Calculated properties

[r²SCAN] orthorhombic Ag1 O5 Ti2 (space group Cmcm, No. 63), bands: r2scan: width W of the frontier d bands = 1.10 eV, strongest hopping in the frontier d bands = 0.231 eV, spread of the frontier d orbitals' levels = 0.00 eV